Simulation summary

crystal & symmetry & method & result \\
\hline
Y$_2$Cu$_5$Zn$_5$ intermetallic & Pmmm & r2SCAN & free-carrier plasma frequency 5.49 eV; RMS Fermi velocity 6.02 ×10⁵ m/s; ρ·λ 10.6 ×10⁻¹⁶ Ω m²; min. plasma freq. 5.02 eV; ω$_p$,max 6.25 eV; product of bulk resistivity and mean free path (ρ$_{0λ}$) along the optimal axis 8.47 ×10⁻¹⁶ Ω m² \\
TiBi4 & P4/mcc & r²SCAN+rVV10 & free-carrier plasma frequency 3.82 eV; RMS Fermi velocity 5.09 ×10⁵ m/s; ρ·λ 18.9 ×10⁻¹⁶ Ω m²; min. plasma freq. 3.09 eV; ω$_p$,max 4.95 eV; product of bulk resistivity and mean free path (ρ$_{0λ}$) along the optimal axis 12.5 ×10⁻¹⁶ Ω m² \\
Zr$_4$AlSnN$_2$ (zirconium aluminum tin nitride) & P$\bar{6}$m2 & r2SCAN & free-carrier plasma frequency 4.28 eV; RMS Fermi velocity 5.73 ×10⁵ m/s; ρ·λ 16.4 ×10⁻¹⁶ Ω m²; min. plasma freq. 2.93 eV; ω$_p$,max 4.81 eV; product of bulk resistivity and mean free path (ρ$_{0λ}$) along the optimal axis 13.8 ×10⁻¹⁶ Ω m² \\
Sr$_3$Pt$_8$Ge (strontium platinum germanide) & R3m & r2SCAN & free-carrier plasma frequency 3.34 eV; RMS Fermi velocity 3.88 ×10⁵ m/s; ρ·λ 18.4 ×10⁻¹⁶ Ω m²; min. plasma freq. 3.26 eV; ω$_p$,max 3.37 eV; product of bulk resistivity and mean free path (ρ$_{0λ}$) along the optimal axis 18.3 ×10⁻¹⁶ Ω m² \\
Sr$_2$Rh$_2$Sn$_3$ intermetallic & C2/m & r2SCAN & free-carrier plasma frequency 3.48 eV; RMS Fermi velocity 4.93 ×10⁵ m/s; ρ·λ 22.7 ×10⁻¹⁶ Ω m²; min. plasma freq. 3.10 eV; ω$_p$,max 4.03 eV; product of bulk resistivity and mean free path (ρ$_{0λ}$) along the optimal axis 17.7 ×10⁻¹⁶ Ω m² \\
L21 Cu$_2$ZrAl & - & r2SCAN & free-carrier plasma frequency 5.53 eV; RMS Fermi velocity 7.64 ×10⁵ m/s; ρ·λ 12.3 ×10⁻¹⁶ Ω m² \\
TaSbS$_4$ & P2/m & r²SCAN+rVV10 & free-carrier plasma frequency 1.86 eV; RMS Fermi velocity 4.40 ×10⁵ m/s; ρ·λ 67.2 ×10⁻¹⁶ Ω m²; min. plasma freq. 0.72 eV; ω$_p$,max 2.48 eV; product of bulk resistivity and mean free path (ρ$_{0λ}$) along the optimal axis 36.5 ×10⁻¹⁶ Ω m² \\
Sc$_2$Cu$_4$Zn$_5$ intermetallic & Fmmm & r2SCAN & free-carrier plasma frequency 3.34 eV; RMS Fermi velocity 4.37 ×10⁵ m/s; ρ·λ 20.6 ×10⁻¹⁶ Ω m²; min. plasma freq. 3.03 eV; ω$_p$,max 3.61 eV; product of bulk resistivity and mean free path (ρ$_{0λ}$) along the optimal axis 17.6 ×10⁻¹⁶ Ω m² \\